{"compound": "FrRbK2OI2", "space_group": "I4mm", "method": "r²SCAN", "density [g/cm^3]": 3.910, "average nearest-neighbour interatomic distance [Å]": 3.009, "lattice parameter a [Å]": 5.464, "cell length c [Å]": 18.68}
{"compound": "Ga3NPSb", "space_group": "#156", "method": "GGA-PBEsol", "remark": "without LO-TO splitting", "highest Γ-point phonon frequency [1/cm]": 558}
{"compound": "MgCdSe2", "space_group": "#11", "method": "HSE", "calculated smallest valence-to-conduction band gap at the same k-point [eV]": 1.796}
{"compound": "LiFeF4", "space_group": "#65", "system": "+1.6% uniaxial deformation along [100]", "method": "HSE", "calculated band gap [eV]": 4.6}
{"compound": "Zr4AgCu", "space_group": "#123", "method": "EAM (force field)", "remark": "doubtful: it relaxed to a cell whose proportions differ from the given one's by over 8%", "K0 [GPa]": 108}
{"compound": "ZnCdTi4O10", "space_group": "Amm2", "method": "SG4", "remark": "doubtful", "electron band mass [m_e]": 1.54}
{"compound": "ZnGePSb", "space_group": "#9", "method": "GGA-PBEsol", "average volume per atom [Å³ per atom]": 23}
{"compound": "In4SSe", "space_group": "#12", "method": "DFT-LDA", "DOS near EF (about ±0.2 eV) [states/eV per atom]": 0.292}